Sr2PH in P3m1 by GGA-PBEsol => average electron effective mass 1.42 m₀
Br3ClCs2Pd in Amm2, orthorhombic by LDA (remark: doubtful) => average electron effective mass 1.00 m₀